First-principles data

- TaO glass (atomic ratio Ta:O = 28.6:71.4), Cr-on-Ta substitution: hybrid DFT (HSE06) (remark: this method failed its lab check; a learned potential made the glass) standard deviation over sites of the transition level above valence band (+1/0) 0.34 eV, standard deviation over sites of the transition level above valence band (0/-1) 0.20 eV, standard deviation over sites of the transition level above valence band (-1/-2) 0.36 eV, standard deviation over sites of the transition level above valence band (-2/-3) 0.35 eV, standard deviation over sites of the transition level above valence band (0/-2) 0.18 eV